Calculated properties

SnSi7C8 (Pm) (shear strain of +2.25% between the [010] and [001] directions) was studied in DFT (PBE), where its electron effective mass equals 0.36 m0.